{"formula": "Si: the Si(001) surface with 2 Sn and 1 H added, structure 2405d4", "xc": "PBEsol", "energy from the start [eV]": -0.04}